Simulation summary

## amorphous InGaZnO4 of low density (4.75 g/cm³), O atom (bonded to 2 In, 1 Ga and 1 Zn; 3.03 Å from the defect) at an O vacancy (charge 0; the missing O was bonded to 2 In and 1 Ga; nearest metals Ga at 1.9 Å, In at 1.9 Å, In at 2.4 Å, Zn at 3.3 Å and Zn at 3.4 Å)
HSE06 on r²SCAN geometries results
remark: such values missed their lab check; a learned potential made the glass; the structure isn't a minimum in HSE06
quadrupole coupling C_Q of ¹⁷O: -2.42 MHz

## Mo(NH2)(HF)* → Mo(NH2)* + HF* on the Mo/N-terminated β-Mo2N(001) surface
optB88-vdW//rev-vdW-DF2 results
remark: this method puts whole depositions too far uphill
reaction energy (each species adsorbed separately): 0.12 eV